First-principles data

compound, space group, case, theory, Ω_rel (supercell size: 216 sites) [Å^3], minimum interatomic distance between the defect atom and Sc [Å], Bader charge on the Ar point-defect atom [e]
Al₃Sc, "Pm-3m, cubic", Ar_Al defect, DFT (r2SCAN), 18.3, 2.94, -0.29